First-principles data

SOGGA11 gives hexagonal Al2CuNi (P-6m2) a density of electronic states g(E) within roughly 0.2 eV on either side of the Fermi level of 0.408 states/eV per atom, a Fermi-surface average of vF of 5.667 10⁵ m/s, a direction-averaged ωp of 5.862 eV, an intraband plasma energy for polarisation parallel to the basal plane of 5.287 eV, a c-axis Drude plasma frequency of 6.870 eV and a bulk resistivity × MFP, directional mean of 10.51 10⁻¹⁶ Ω m².
r2SCAN meta-GGA gives tetragonal BiIn4Sb2Se (I-42m) a density of electronic states g(E) within roughly 0.2 eV on either side of the Fermi level of 0.254 states/eV per atom.
r2SCAN+SOC gives tetragonal Fe2Ba2OS2F2 (I4/mmm) a density of electronic states g(E) within roughly 0.2 eV on either side of the Fermi level of 0.259 states/eV per atom, a highest spin magnetic moment among all atomic sites of 3.557 μ_B and a largest single-atom μ_orb (magnitude) of 0.044 μ_B.
HSE06 hybrid DFT gives tetragonal ZnPt6Sc (P4/mmm) a density of electronic states g(E) within roughly 0.2 eV on either side of the Fermi level of 0.593 states/eV per atom.
r2SCAN+SOC predicts that tetragonal Ru3Nb2La (P4/mmm) (+1.6% biaxial strain in the (100) plane) has a density of electronic states g(E) within roughly 0.2 eV on either side of the Fermi level of 0.625 states/eV per atom, an elastic strain energy of 9.551 meV per atom and an average in-plane normal stress (+ tensile, − compressive) of 5.172 GPa.
vdW-DF2 predicts that tetragonal CuLaSi3 (I4mm) has a density of electronic states g(E) within roughly 0.2 eV on either side of the Fermi level of 0.390 states/eV per atom.
r2SCAN meta-GGA gives tetragonal AuZr2Y (P4mm) (on the lattice of YZr2Ni) a density of electronic states g(E) within roughly 0.2 eV on either side of the Fermi level of 1.013 states/eV per atom, a Fermi-surface average of vF of 2.479 10⁵ m/s, a direction-averaged ωp of 3.471 eV, an intraband plasma energy for polarisation parallel to the basal plane of 3.621 eV, a c-axis Drude plasma frequency of 3.150 eV and a bulk resistivity × MFP, directional mean of 13.40 10⁻¹⁶ Ω m².
r2SCAN+SOC gives rhombohedral AgSr (R-3m) a density of electronic states g(E) within roughly 0.2 eV on either side of the Fermi level of 0.565 states/eV per atom and a Fermi-surface average of vF of 5.567 10⁵ m/s.
HSE06 hybrid DFT predicts that cubic Ni4CdSc (F-43m) (+1% uniaxial strain along [001]) has a density of electronic states g(E) within roughly 0.2 eV on either side of the Fermi level of 0.446 states/eV per atom, an elastic strain energy of 0.519 meV per atom and a uniaxial stress (tension positive) of 1.270 GPa.
LDA (VWN) predicts that trigonal Sc2CH2 (P-3m1) (+1% biaxial strain in the (0001) plane) has a density of electronic states g(E) within roughly 0.2 eV on either side of the Fermi level of 0.154 states/eV per atom.
GGA-PBEsol predicts that CoPtO2 delafossite (-1.2% biaxial strain in the (0001) plane) (remark: doubtful: the average over energy may be far from the value at the Fermi level itself, and can even change the other way) has a density of electronic states g(E) within roughly 0.2 eV on either side of the Fermi level of 0.195 states/eV per atom.
LDA (VWN) gives rhombohedral IrTi3Zr2 (R-3m) a density of electronic states g(E) within roughly 0.2 eV on either side of the Fermi level of 1.119 states/eV per atom.
HSE06 hybrid DFT predicts that tetragonal GaLa4Mg (P4/mmm) (remark: doubtful) has a density of electronic states g(E) within roughly 0.2 eV on either side of the Fermi level of 1.004 states/eV per atom.
WC gives trigonal NbZrCSi (P-3m1) (on the lattice of ZrNbCGe) a density of electronic states g(E) within roughly 0.2 eV on either side of the Fermi level of 0.406 states/eV per atom.
HSE06 hybrid DFT predicts that tetragonal GaTi4Ge (P4/mmm) (on the lattice of V4GaGe) has a density of electronic states g(E) within roughly 0.2 eV on either side of the Fermi level of 0.359 states/eV per atom.
GGA-PBEsol predicts that hexagonal Ni3W (P63/mmc) (on the lattice of WIr3) (remark: doubtful) has a density of electronic states g(E) within roughly 0.2 eV on either side of the Fermi level of 0.958 states/eV per atom.
HSEsol gives tetragonal Pt4V (I4/m) a density of electronic states g(E) within roughly 0.2 eV on either side of the Fermi level of 0.793 states/eV per atom.
LAK gives tetragonal Ga2ZnAuLa (I-4m2) (on the lattice of LaCuZnGa2) a density of electronic states g(E) within roughly 0.2 eV on either side of the Fermi level of 0.317 states/eV per atom.
AM05 predicts that CuAuAgIn (I-4m2) has a density of electronic states g(E) within roughly 0.2 eV on either side of the Fermi level of 0.305 states/eV per atom and a Fermi-surface average of vF of 11.14 10⁵ m/s.
DFT-LDA predicts that D022 TaPt3 (I4/mmm) has a density of electronic states g(E) within roughly 0.2 eV on either side of the Fermi level of 0.401 states/eV per atom and a Fermi-surface average of vF of 5.258 10⁵ m/s.
r2SCAN meta-GGA predicts that tetragonal ordered Ta0.5Nb0.5Ru2Pt (I4/mmm) has a density of electronic states g(E) within roughly 0.2 eV on either side of the Fermi level of 0.738 states/eV per atom.
optB88-vdW gives cubic AuLi2Si (F-43m) (on the lattice of Li2AuGe) a density of electronic states g(E) within roughly 0.2 eV on either side of the Fermi level of 0.285 states/eV per atom and a Fermi-surface average of vF of 8.959 10⁵ m/s.
TM gives Nb4N2SnS (P-6m2) (on the lattice of Nb4B2SnS) a density of electronic states g(E) within roughly 0.2 eV on either side of the Fermi level of 0.757 states/eV per atom.
HSE06 hybrid DFT gives Ir4Ga3Si (P4/mmm) a density of electronic states g(E) within roughly 0.2 eV on either side of the Fermi level of 0.219 states/eV per atom.